| crystal | symmetry | case | functional | result |
|---|---|---|---|---|
| Rh5 W1 | P6̄2m | - | LDA | mean density of states in a window of roughly ±0.2 eV centred on EF 1.061 states/eV per atom |
| K2 Li2 Te4 Zr1 | C222 | - | LDA | volume 31.3 Å3/atom |
| In2 Rh2 Sn1 | P3̄m1 | +1.5% biaxial strain parallel to (0001) | HSEsol | mean density of states in a window of roughly ±0.2 eV centred on EF 0.343 states/eV per atom; E(ε) − E(0) 7.025 meV per atom; direction-averaged in-plane stress σip (positive for tension) 3.924 GPa |
| Cu1 Ni6 Ta1 | P6̄m2 | - | r2SCAN | calculated E_gap 0.00 eV |